First-principles data

According to r2SCAN, rhombohedral InSc2Al4N7 (R3m) has an orientationally averaged effective hole mass (harmonic average) of 0.760 m_0.
According to PBEsol, TlPbI3 (Cmcm) (+3.6% biaxial strain in the (001) plane) has an orientationally averaged effective hole mass (harmonic average) of 0.749 m_0, a strain energy per atom of 9.252 meV per atom and a direction-averaged in-plane stress σip (positive for tension) of 0.983 GPa.
According to mBJ, cubic Cs2RbLaF6 (Fm-3m) (remark: doubtful) has an orientationally averaged effective hole mass (harmonic average) of 2.886 m_0.
At the r²SCAN+D3(BJ) level, C22H18B2 (P21/c) (remark: doubtful: the cell isn't fully relaxed) shows an orientationally averaged effective hole mass (harmonic average) of 3.083 m_0.
According to r²SCAN+D3(BJ), LuI3 (P63/m) (+1.8% shear strain between [0001] and [11-20]) has an orientationally averaged effective hole mass (harmonic average) of 0.479 m_0, a strain energy per atom of 0.382 meV per atom and a shear stress of 0.153 GPa.
According to HSE06+D3, CIAs (Pmmn) (remark: doubtful) has an orientationally averaged effective hole mass (harmonic average) of 1.657 m_0.
At the r2SCAN level, rhombohedral MgY2SiO6 (R-3) (remark: doubtful) shows an orientationally averaged effective hole mass (harmonic average) of 1.973 m_0.
According to rSCAN, hexagonal KSnAs (P6_3mc) has an orientationally averaged effective hole mass (harmonic average) of 0.354 m_0.